non-polar orthorhombic (Pbcn) Hf0.5Zr0.5O2 with Sr on 6.25% of the cation sites and Ta on 12.5% of the cation sites, stress-free, one quasi-random Hf13Zr13Ta4Sr2O64 cell | HSE06 on r²SCAN+rVV10 geometries (remark: not checked against measurements) | energy relative to the polar orthorhombic Pca2_1 phase -10.4 meV per formula unit
non-polar orthorhombic (Pbcn) Hf0.75Zr0.25O2 with Mg on 3.12% of the cation sites and compensating vacancies on 1.56% of the O sites, stress-free, one quasi-random Hf23Zr8MgO63 cell | DFT (r2SCAN) (remark: not checked against measurements) | energy relative to the polar orthorhombic Pca2_1 phase 45.3 meV per formula unit
strontium and molybdenum co-doped o-HfO2 (Pbcn), dopant contents 6.25% Sr and 6.25% Mo of cation sites, relaxed lattice parameters and positions (zero stress), one Hf28Sr2Mo2O64 SQS, no configurational averaging | r²SCAN+rVV10 (remark: not checked against measurements) | energy relative to the polar orthorhombic Pca2_1 phase 34.4 meV per formula unit